Computed values

Task: estimate the HSE06 hybrid DFT result for a Ga vacancy near the interface of SiO2 on the polar faces of Al0.25Ga0.75N (0.8 Å into the Al0.25Ga0.75N from interface 1, the metal face, (0001), of Al0.25Ga0.75N against SiO2, at a site bonded to 3 N + 1 O) (remark: one site in one model; shallow levels aren't counted; the defect moves or rebonds away from this site; includes a wider rearrangement of the stack).
Answer: stable charge state q at EF = EV (Al0.25Ga0.75N) 3 e and thermodynamically stable charge state at EF = E_CBM in Al0.25Ga0.75N -3 e

Task: estimate the r2SCAN meta-GGA result for a Ga-site vacancy close to the interface of Si3N4 on the polar Al0.25Ga0.75N faces (Al0.25Ga0.75N side of interface 1 (metal face (0001), against Si3N4), 3.2 Å deep, coordinated by 4 N) (remark: one site in one model; shallow levels aren't counted; the defect moves or rebonds away from this site).
Answer: stable charge state q at EF = EV (Al0.25Ga0.75N) 3 e and thermodynamically stable charge state at EF = E_CBM in Al0.25Ga0.75N -3 e

Q: What does HISS give for an Al vacancy near the interface of Al2O3 on Al0.25Ga0.75N(0001) (0.8 Å into the Al0.25Ga0.75N from interface 1, the Ga face, (0001), of Al0.25Ga0.75N against Al2O3, at a site bonded to 3 N + 1 O) (remark: one site in one model; shallow levels aren't counted; the defect moves or rebonds away from this site; includes a wider rearrangement of the stack)?
A: The stable charge state q at EF = EV (Al0.25Ga0.75N) is 4 e and the thermodynamically stable charge state at EF = E_CBM in Al0.25Ga0.75N is -3 e.